First-principles data

When an M-phase (P21/c) Hf0.5Zr0.5O2 (111) film with 5 layers of metal ions and vacuum on both sides (Hf and Zr on alternating planes, each surface covered with 3 HCl per 49 Å² cell) is calculated with PBEsol on r2SCAN+rVV10 geometries (remark: not checked against measurements; sensitive to the arrangement of H), the absolute difference in E_vac between the top and bottom surfaces is 0.01 eV.